TaMoSSe$_3$ (P3m1) (+1% biaxial strain in the (0001) plane, other dimensions held) was studied in PBE, where its calculated E$_{gap}$ equals 0.00 eV.